Task: estimate the DFT-PBEsol result for Mn substituting for Ti (next to 8 Rh and 4 Ti) in Ti3Rh2Au [P4/mmm] (1 in 12).
Answer: mean density of states in a window of roughly ±0.4 eV centred on EF 1.071 states/eV per atom, spin polarisation near the Fermi level 2.36 %, net spin magnetic moment per cell 7.702 μB and maximum spin magnetic moment on a single atom 3.607 μB

Q: What does r2SCAN+SOC give for a Li_Zn center in tetragonal NbPt9Zn2 [P4/mmm, No. 123] (1 in 4)?
A: The mean density of states in a window of roughly ±0.4 eV centred on EF is 0.633 states/eV per atom.

Q: What does r2SCAN+SOC give for a Cs_Ba center in cubic Ba2HfTaO6 [Fm-3m, No. 225] (1 in 8)?
A: The mean density of states in a window of roughly ±0.4 eV centred on EF is 0.175 states/eV per atom.

Q: What does DFT-PBEsol give for a neutral v_Se center (next to 2 Mo and 1 Pt) in a sheet of PtVMoSe6 (27-atom cell)?
A: The mean density of states in a window of roughly ±0.4 eV centred on EF is 0.472 states/eV per atom.

Task: estimate the HSE06+D3(BJ) result for monoclinic TiZr2TaSe8 [C2/m, No. 12].
Answer: mean density of states in a window of roughly ±0.4 eV centred on EF 0.253 states/eV per atom

Q: What does HSE06+D3(BJ) give for a Ga_Ta center (site 1 of 3) in hexagonal tantalum diselenide [P-6m2, No. 187] (25% Ga)?
A: The mean density of states in a window of roughly ±0.4 eV centred on EF is 0.526 states/eV per atom.

Task: estimate the hybrid DFT (HSE06) result for triclinic Y12Pb2As7Sb7 [P-1, No. 2] (close pair).
Answer: mean density of states in a window of roughly ±0.4 eV centred on EF 0.244 states/eV per atom

Task: estimate the hybrid DFT (HSE06) result for a N_C center in hexagonal Ti3PtC2 [P6_3/mmc, No. 194] (1 in 16).
Answer: mean density of states in a window of roughly ±0.4 eV centred on EF 0.399 states/eV per atom